{"formula": "triclinic Ba7SrCr8F40", "sg": "P1, No. 1", "xc": "r2SCAN+U", "remark": "the magnetic order is undecided", "largest atomic moment [μB]": 2.38, "magnetisation [T]": 0.00, "lead of parallel spins over the best other order [meV per magnetic atom]": -1}
{"formula": "CrW12Mo11O48", "sg": "Cmmm", "xc": "r2SCAN+U", "largest atomic moment [μB]": 2.52, "magnetisation [T]": 0.66, "lead of parallel spins over the best other order [meV per magnetic atom]": 2}
{"formula": "monoclinic HfW7Si16O48", "sg": "C2, No. 5", "xc": "r2SCAN+U", "remark": "the magnetic order is undecided", "largest atomic moment [μB]": 0.92, "magnetisation [T]": 0.18, "lead of parallel spins over the best other order [meV per magnetic atom]": 0.0}
{"formula": "pyroxmangite (MnSiO3)", "sg": "P-1, No. 2", "xc": "r2SCAN+U", "remark": "the magnetic order is undecided", "largest atomic moment [μB]": 4.26, "magnetisation [T]": 0.00, "lead of parallel spins over the best other order [meV per magnetic atom]": -7}